We ran r2SCAN on a gold dopant on a manganese site (Au_{Mn}) in full-Heusler MnCo2Si (1 of 8 replaced) and found that its substitutional energy is 2.78 eV.
When an iodine dopant on a tellurium site (I_{Te}) (6-fold site) in rhombohedral Te4O9 [R-3, No. 148] (1 of 8 replaced) is calculated with HSE06+D3(BJ) (remark: doubtful: it includes the strain energy of another functional's geometry), the substitutional energy is 3.73 eV.
When a palladium dopant on a gold site (Pd_{Au}) in orthorhombic Au-Ag compound AuAg2 [Fddd, No. 70] (1 of 8 replaced) is calculated with PET-MAD-S 1.6 (machine-learned potential), the substitutional energy is -0.13 eV.
We ran r2SCAN+rVV10 on I substituting for At in PbAt2 [C2/m] (1 in 24) and found that its substitutional energy is -0.26 eV.
When an arsenic dopant on a nitrogen site (As_{N}) (site 1 of 2) in monoclinic Nb3CN2 [P21, No. 4] (1 of 8 replaced) is calculated with r2SCAN+SOC, the substitutional energy is 4.78 eV.
We ran r2SCAN on Zr substituting for Ta (4-fold site) in Ta10Ge5Si [F222] (1 in 20) and found that its substitutional energy is -0.29 eV.
When a scandium dopant on a zirconium site (Sc_{Zr}) (8-fold site) in hexagonal Zr5Ge4 (zirconium germanide) [P63/mcm, No. 193] (1 of 20 replaced) is calculated with HSE06, the substitutional energy is 0.39 eV.
When a cadmium dopant on a magnesium site (Cd_{Mg}) in rhombohedral Mg-La-Pd-In compound MgLaPd4In2 [R-3m, No. 166] (1 of 4 replaced) is calculated with r2SCAN, the substitutional energy is 0.77 eV.
We ran LDA on Ga substituting for B (site 2 of 2) in AlB2P3 [P63mc] (1 in 16) (remark: doubtful: it includes the strain energy of another functional's geometry) and found that its substitutional energy is 0.45 eV.
We ran MACE-MPA-0 (machine-learned potential) on a cadmium dopant on an aluminum site (Cd_{Al}) (site 1 of 2) in orthorhombic Ru-Ni-Cu-Al compound RuNiCu2Al4 [Amm2, No. 38] (1 of 16 replaced) and found that its substitutional energy is 1.44 eV.
When Ga substituting for In in CuInBrI3 [P1] (1 in 5) is calculated with r2SCAN+SOC (remark: doubtful: it includes the strain energy of another functional's geometry), the substitutional energy is 0.15 eV.
When a hafnium dopant on a gold site (Hf_{Au}) in L12-ordered Au3Cu (1 of 24 replaced) is calculated with r2SCAN+D3(BJ)-ATM, the substitutional energy is -1.18 eV.